| Crystal | Symmetry | Functional | Result |
|---|---|---|---|
| CaPt5As | R-3 | r2SCAN | bare conduction-electron plasma energy E<sub>p</sub> 2.29 eV; plasmonic FOM (−Re ε/Im ε) at 633 nm 0.07; total solar absorptance of an opaque surface 39 %; light transmittance τ<sub>v</sub> of a 10 nm layer 19 %; hyperbolic window width 0.00 eV; average imaginary part of the interband relative permittivity (800–2500 nm) 49 |
| monoclinic Pt<sub>8</sub>Cu<sub>2</sub>In | C2/m | r2SCAN | bare conduction-electron plasma energy E<sub>p</sub> 3.36 eV; lowest principal unscreened plasma frequency 3.19 eV; plasmonic FOM (−Re ε/Im ε) at 633 nm 0.53; total solar absorptance of an opaque surface 31 %; light transmittance τ<sub>v</sub> of a 10 nm layer 17 %; hyperbolic window width 0.00 eV |
| tetragonal BaRhSnGe | P4/nmm | r2SCAN | bare conduction-electron plasma energy E<sub>p</sub> 4.89 eV; lowest principal unscreened plasma frequency 1.52 eV; lowest plasmon energy ħω_pl 10.94 eV; plasmonic FOM (−Re ε/Im ε) at 633 nm 0.50; total solar absorptance of an opaque surface 44 %; light transmittance τ<sub>v</sub> of a 10 nm layer 38 % |
| hexagonal ordered Mg<sub>0.625</sub>Zn<sub>0.375</sub> | P6<sub>3</sub>/mcm | r2SCAN | bare conduction-electron plasma energy E<sub>p</sub> 5.15 eV; lowest principal unscreened plasma frequency 5.03 eV; lowest plasmon energy ħω_pl 11.60 eV; plasmonic FOM (−Re ε/Im ε) at 633 nm 2.0; total solar absorptance of an opaque surface 14 %; light transmittance τ<sub>v</sub> of a 10 nm layer 18 % |
| Sr2NiPtAl4 | Amm2 | r2SCAN | bare conduction-electron plasma energy E<sub>p</sub> 3.94 eV; lowest principal unscreened plasma frequency 3.27 eV; lowest plasmon energy ħω_pl 13.04 eV; plasmonic FOM (−Re ε/Im ε) at 633 nm 0.41; total solar absorptance of an opaque surface 42 %; light transmittance τ<sub>v</sub> of a 10 nm layer 43 % |
| Ba2ScMg3Sn4 | P-4m2 | r2SCAN | bare conduction-electron plasma energy E<sub>p</sub> 3.90 eV; lowest principal unscreened plasma frequency 0.98 eV; lowest plasmon energy ħω_pl 11.15 eV; total solar absorptance of an opaque surface 50 %; light transmittance τ<sub>v</sub> of a 10 nm layer 27 %; hyperbolic window width 0.74 eV |
| orthorhombic MgZr<sub>4</sub>In | Cmmm | r2SCAN | bare conduction-electron plasma energy E<sub>p</sub> 3.40 eV; lowest principal unscreened plasma frequency 2.58 eV; lowest plasmon energy ħω_pl 14.22 eV; plasmonic FOM (−Re ε/Im ε) at 633 nm 0.01; total solar absorptance of an opaque surface 41 %; light transmittance τ<sub>v</sub> of a 10 nm layer 21 % |
| orthorhombic YMoSi | Pnma | r2SCAN | bare conduction-electron plasma energy E<sub>p</sub> 2.76 eV; lowest principal unscreened plasma frequency 2.23 eV; lowest plasmon energy ħω_pl 16.96 eV; total solar absorptance of an opaque surface 48 %; light transmittance τ<sub>v</sub> of a 10 nm layer 21 %; hyperbolic window width 0.00 eV |